Calculated properties

Ru4TiO8 (space group C2/m, No. 12) | r²SCAN | mean distance between the Ru site and its first-shell neighbors 2.003 angstrom